Y3Sc2 (R-3m, rhombohedral) was studied in DFT-r2SCAN, where its largest spin magnetic moment in an atom-centered sphere equals 0.73 Bohr magnetons.